Simulation summary

Nb$_{4}$Ag$_{2}$O$_{11}$ (Cc, no. 9)
functional: r2SCAN
ε$_{STH}$ − ε$_{VBM}$: 1.44 eV
STH binding energy: 0.69 eV
O-site self-trapped hole (STH) level above the valence band edge: 0.00 eV

KSCN (Pbcm)
functional: r2SCAN
ε$_{STH}$ − ε$_{VBM}$: 0.97 eV
STH binding energy: 0.30 eV

Nb$_{2}$Li$_{8}$O$_{9}$ (P$\bar{1}$, no. 2)
functional: r2SCAN
ε$_{STH}$ − ε$_{VBM}$: 2.40 eV
STH binding energy: 0.841 eV

Ca$_{4}$N$_{2}$S (I4$_{1}$/amd, no. 141)
functional: r2SCAN+rVV10
ε$_{STH}$ − ε$_{VBM}$: 0.62 eV
STH binding energy: 0.16 eV

LiLaC$_{2}$O$_{6}$ (C2/c, no. 15)
functional: r2SCAN
ε$_{STH}$ − ε$_{VBM}$: 2.08 eV
STH binding energy: 0.912 eV

SF$_{7}$B (Pnma, no. 62)
functional: r2SCAN+rVV10
ε$_{STH}$ − ε$_{VBM}$: 5.69 eV
STH binding energy: 2.151 eV

orthorhombic TiY$_{2}$O$_{5}$
functional: r2SCAN
ε$_{STH}$ − ε$_{VBM}$: 1.84 eV
STH binding energy: 0.649 eV

L-Mg$_{2}$NF
functional: r2SCAN+rVV10
ε$_{STH}$ − ε$_{VBM}$: 1.25 eV
STH binding energy: 0.323 eV